Calculated properties

[CHGNet 0.3.0 (machine-learned potential)] Ta5O12 (space group C2) (remark: doubtful: it relaxed to a cell whose proportions differ from the given one's by over 8%; without LO-TO splitting): ω_max(Γ) = 793 cm^-1